According to r2SCAN+rVV10, cinnabar-type mercury selenide has a magnetization M of 0.00 μ_B/atom.

At the r2SCAN level, the (3 2 1) ReRu$_{3}$Si$_{4}$ surface (Im$\bar{3}$m) shows a surface energy σ of 2.23 J/m2.

At the r2SCAN level, the (21$\bar{3}$1) Hf$_{3}$CuBe$_{2}$Ge$_{3}$ surface (P$\bar{6}$2m) shows a surface energy σ of 1.91 J/m2.

At the Boltzmann equation in PET-OMat, on a structure that the potential relaxed and DFT didn't level, Ag2BiNi2V2AsO12 (I41/acd) (temperature: 300) shows a direction-averaged lattice thermal conductivity at 300 K from the phonon BTE with a machine-learning interatomic potential of 1.01 W/(m K), a lattice contribution to the thermal conductivity at 300 K, maximum over all directions (Boltzmann transport, machine-learnt potential) of 1.05 W/(m K), a smallest eigenvalue of κ$_{lat}$ (ML potential, phonon BTE, T = 300 K) of 0.93 W/(m K), a κ$_{L}$ anisotropy (max/min) at 300 K from the phonon BTE with an ML potential of 1.12, a mean lattice contribution to the thermal conductivity at 300 K with all elements monoisotopic (Boltzmann equation, machine-learnt potential) of 1.01 W/(m K) and an average phonon linewidth as a percentage of frequency at 300 K from a BTE calculation with a machine learning potential (MLP) of 5.20 %.

According to r2SCAN, Y$_{2}$NiZn (Fm$\bar{3}$m) has a magnetization M of 0.00 μ_B/atom.

According to r2SCAN, Heusler Ru$_{2}$TiAl has a hyperbolic bandwidth of 0.00 eV, a metric chroma (C*) of 2, a lightness in CIE L*a*b* colour space of 76, an a* (CIE 1976 L*a*b*) of -1, a yellowness (b*) of -2 and a smallest principal value of ħω_p of 4.84 eV.

At the r2SCAN level, La3Cu3BiAs3 (R3c) shows an atomic volume of 22.2 Å³ per atom.

At the r2SCAN level, the (10-11) surface of HfO (P-62m) shows a surface energy σ of 1.65 J/m2.